Simulation summary

At the PBEsol on HSE06 geometries level, titanium-site rhenium (Re_Ti) in tetragonal SrTiO3 (charge +2, spin 1/2, about C1 symmetry, nucleus: Sr with 12 O at 2.64 to 2.94 Å, 3.43 Å from the atom with the most spin) (remark: some of the distortion may be the host's own) shows an electric quadrupole coupling constant of strontium-87 of 10.1 MHz and a spin-up minus spin-down electron count in the atom's Voronoi cell of 0.002 electrons.